Computed values

| formula | space group | system | expt. | theory | remark | surface formation energy [J/m2] |
|---|---|---|---|---|---|---|
| CuSi$_{2}$Sb$_{3}$(11-1) slab | Cc | - | - | r2SCAN meta-GGA | - | 0.6 |
| Ta2MoIr | P42/mmc | (001) surface | - | r2SCAN meta-GGA | - | 3.1 |
| Fe$_{5}$Si$_{3}$(10-11) slab | P6$_{3}$/mcm | - | - | r2SCAN meta-GGA | - | 2.0 |
| weberite-type Sm$_{3}$NbO$_{7}$(201) slab | Cmcm | - | - | r2SCAN meta-GGA | - | 1.2 |
| Ca$_{4}$Mg$_{3}$H$_{14}$(10-12) slab | P-62m | - | - | r2SCAN meta-GGA | - | 0.7 |
| MoMn2B4 | Immm | (110) surface | - | r2SCAN meta-GGA | - | 2.1 |
| GdScO$_{3}$ (gadolinium scandium oxide) | P6$_{3}$cm | (21-30) facet | - | r2SCAN meta-GGA | - | 1.2 |
| La4Si3 | I-43d | (321) surface | - | DFT (PBEsol) | - | 1.1 |
| TaSn(110) slab | Immm | - | - | r2SCAN meta-GGA | - | 0.8 |
| SiO$_{2}$ (silicon(IV) oxide) | C2/m | (11-2) facet | SiO2 (amorphous): mean surface energy 0.27 J/m² (surface enthalpy) | r2SCAN+rVV10 | may be polar | 1.3 |
| ScPd$_{7}$Si$_{2}$(103) slab | I4/mmm | - | - | r2SCAN meta-GGA | - | 1.6 |
| La$_{3}$Ga(110) slab | Pm-3m | - | - | r2SCAN meta-GGA | - | 0.8 |